Simulation summary

With HSE06@PBE, we obtain for HfSSe (P2/m) (-1% uniaxial strain along [001]) a calculated lowest direct bandgap of 1.469 eV.